{"compound": "vanadium bromide VBr3", "space_group": "P-31m, no. 162", "system": "double counting: fixed, kelvin: 600", "method": "PBEsol+DMFT at 600 K with a fixed double counting, paramagnetic", "largest dynamically screened local magnetic moment along a single axis in the paramagnetic phase (DMFT) [μ_B]": 2.1, "largest instantaneous local magnetic moment along one axis from DMFT [μ_B]": 2.39}
{"compound": "lithium chromium fluoride Li3CrF6", "space_group": "R3, no. 146", "system": "double counting: following, kelvin: 600", "method": "PBEsol+DMFT at 600 K, paramagnetic", "largest dynamically screened local magnetic moment along a single axis in the paramagnetic phase (DMFT) [μ_B]": 2.9, "largest instantaneous local magnetic moment along one axis from DMFT [μ_B]": 3.02}
{"compound": "manganese titanium oxide Mn3Ti3O8", "space_group": "P21/c, no. 14", "system": "double counting: fixed, kelvin: 600", "method": "PBEsol+DMFT at 600 K with a fixed double counting, paramagnetic", "largest dynamically screened local magnetic moment along a single axis in the paramagnetic phase (DMFT) [μ_B]": 4.8, "largest instantaneous local magnetic moment along one axis from DMFT [μ_B]": 4.79}
{"compound": "BeCoSiO4", "space_group": "I-4", "system": "double counting: following, kelvin: 600", "method": "PBEsol+DMFT at 600 K, paramagnetic", "largest dynamically screened local magnetic moment along a single axis in the paramagnetic phase (DMFT) [μ_B]": 2.9, "largest instantaneous local magnetic moment along one axis from DMFT [μ_B]": 2.91}